crystal	symmetry	functional	volume [Å³ per atom]
monoclinic La8As3PSe4	C2	PBEsol	27.7
orthorhombic intermetallic ZrTa5Mo6	Immm	EAM (force field)	17.0
orthorhombic intermetallic Rh3Sn	Fmmm	HSE12	14.8
hexagonal magnesium yttrium platinum silicide Mg3Y3PtSi2	P-62m	PBEsol	20.8